Computed values

r²SCAN+rVV10 run on wurtzite CoO(0001) with 5.7 bridging OH per nm² (a model of cobalt's native oxide), inhibitor layer of bis(dimethylamino)dimethylsilane (bound by SiMe2(NMe2)2 + H* → SiC4H12N* + C2H7N), 1.40 nm² cell, 0.7 molecules per nm² (remark: this form may be reached only by further steps) finished: A_vdW/A_surface, with A_vdW the area covered by the molecules' van der Waals spheres = 0.29, diameter of the largest opening between the molecules = 7.5 Å, mean height of the topmost atoms of the molecules above the surface = 4.0 Å
r²SCAN+rVV10 run on a-MoO3 surface (4.1 OH nm⁻²) representing the native oxide of molybdenum, inhibitor layer of bis(dimethylamino)dimethylsilane (bound by SiMe2(NMe2)2 + H* → SiC4H12N* + C2H7N), 1.46 nm² slab cell, inhibitor loading 0.7 molecules/nm² (remark: one patch of a glass that a learned potential made; this layer may not form) finished: A_vdW/A_surface, with A_vdW the area covered by the molecules' van der Waals spheres = 0.27, diameter of the largest opening between the molecules = 7.5 Å, mean height of the topmost atoms of the molecules above the surface = 3.0 Å
r²SCAN+rVV10 run on bare cubic TaN(100), distorted, inhibitor layer of trimethoxy(propyl)silane (bound by Si(nPr)(OMe)3 → SiC6H15O3* + ½ H2), 1.54 nm² cell, 0.6 molecules per nm² (remark: its electronic state is in doubt) finished: A_vdW/A_surface, with A_vdW the area covered by the molecules' van der Waals spheres = 0.38, diameter of the largest opening between the molecules = 7.3 Å, mean height of the topmost atoms of the molecules above the surface = 3.7 Å
r²SCAN+rVV10 run on amorphous Al2O3 with 7.2 OH per nm², full inhibitor layer of (3-aminopropyl)triethoxysilane (bound by APTES + H* → SiC7H18NO2* + C2H6O), 1.11 nm² cell, 0.9 molecules per nm² (remark: one more molecule would fit; one patch of a glass that a learned potential made; the slab has a lower form) finished: A_vdW/A_surface, with A_vdW the area covered by the molecules' van der Waals spheres = 0.58, diameter of the largest opening between the molecules = 5.1 Å, mean height of the topmost atoms of the molecules above the surface = 3.6 Å
r²SCAN+rVV10 run on disordered RuO2/Ru(0001) with 3.8 OH nm⁻², a stand-in for ruthenium's native oxide, inhibitor layer of butylphosphonic acid (bound by BuPO3H2 + OH* → PC4H10O3* + H2O), 1.57 nm² slab cell, inhibitor loading 0.6 molecules/nm² (remark: one patch of a glass that a learned potential made; sensitive to the site) finished: A_vdW/A_surface, with A_vdW the area covered by the molecules' van der Waals spheres = 0.24, diameter of the largest opening between the molecules = 8.7 Å, mean height of the topmost atoms of the molecules above the surface = 3.4 Å